Crystal & Space group & System & Functional & Remark & Result \\
\hline
Na2SrS2 & P-3m1 & on the lattice of Na2BaS2 & DFT (LDA) & - & calculated smallest direct gap 2.542 eV \\
Zr2WC2 & R3m & - & DFT (PBEsol) & - & lowest optical phonon at the zone centre (negative if imaginary) 100.8 cm⁻¹ \\
rhombohedral YSc₃O₆ & R-3, #148 & - & DFT (r2SCAN) & - & mean electronic relative permittivity 4.177; long-wavelength refractive index (mean over directions) 2.044; birefringence (extraordinary less ordinary index) 0.017 \\
tetragonal Al₆P₅As & P-4m2, #115 & +1.6% axial strain along [001] at fixed cross-section & hybrid DFT (HSE06) & - & calculated smallest direct gap 2.265 eV \\
double perovskite BiErBa₂O₆ & - & - & WC & - & density of states within about 0.2 eV of the Fermi level 1.425 states/eV per atom; spin polarisation near the Fermi level -100 %; largest spin moment on one atom 2.855 μB \\
monoclinic Al₃V₂ & C2/m, #12 & - & DFT (r2SCAN) & - & lowest optical phonon at the zone centre (negative if imaginary) 200.3 cm⁻¹ \\
tetragonal IrLaSi₃ & I4mm, #107 & - & DFT (r2SCAN) & without LO-TO splitting & highest zone-center phonon 381 cm⁻¹ \\
orthorhombic TiLaNO₂ & I2₁2₁2₁, #24 & - & hybrid DFT (HSE06) & - & volume 12.1 Å³ per atom \\
monoclinic Y₁₀BC & C2/m, #12 & - & HSE12s & - & volume 29.5 Å³ per atom \\
cubic SnCu₄Mg & F-43m, #216 & +2% isotropic strain within the (001) plane & hybrid DFT (HSE06) & - & calculated band gap 0.00 eV \\
tetragonal Bi₄Mg₄Rb₂KCs & I4mm, #107 & - & DFT (r2SCAN) & - & volume 36.3 Å³ per atom \\
rhombohedral In₂NP & R3m, #160 & - & r²SCAN-L & - & volume 20.5 Å³ per atom \\